DFT results

BaSrS2 (R-3m) / r²SCAN+rVV10 and r²SCAN / strongest infrared line: 171 cm-1 / strongest infrared line's intensity: 950 km/mol / total infrared intensity: 1441 km/mol / highest polar longitudinal frequency: 275 cm-1